Calculated properties

SevenNet-l3i5 (machine-learned potential) gives KNaTlPO4 (I-4) (remark: doubtful: the cell and its end members may not have kept one structure) an energy of mixing from Na2TlPO4 and K2TlPO4 in the I-42m structure of -6.938 meV/atom.